NaLiRu2S6 (C2) by DFT (PBEsol) => onset of strong absorption (10 per μm) 1.036 eV, reflectance at 589 nm 38.60 %, refractive index at 589 nm 3.549, extinction coefficient at 589 nm 1.558, refractive index at 193 nm 1.725, extinction coefficient at 193 nm 1.369
ZrGeSi2O8 (Pm) by DFT (PBEsol) => mean electron effective mass 0.66 m_e